Calculated properties

formula & case & theory & remark & result \\
\hline
gaseous butanethiol (BuSH) & C atom (bonded to 2 H, C and S), molecule in isolation & r2SCAN on r2SCAN+rVV10 geometries & - & ground-state partial charge on C from Bader analysis -0.05 e; Bader atomic charge q(C) in the core-hole final state, hole charge counted -1.08 e \\
aqueous cleavage of the Si-H bond of Si(SiH3)3-H (a cluster model of silicon) by HO2⁻ (keeping its O-O bond) & 1 M etchant, 3 more waters treated explicitly, associative channel & B3LYP-D4/C-PCM & this method missed its lab check & free energy difference at 25 °C between the two points that fix the ωB97M-V barrier (upper minus lower) 88.9 kJ/mol \\